Calculated properties

formula & case & theory & remark & W_sep, cleavage plane in Mo behind its interfacial layer [J/m²] \\
\hline
coincidence interface of Mo(110) with Ti(0001) & surface cell ratio 15:14, misorientation 0.4°, Ti strain ε1 = 1.4%, ε2 = -0.6% & r2SCAN & not checked against measurements; an idealized interface; the partner has distorted & 5.77 \\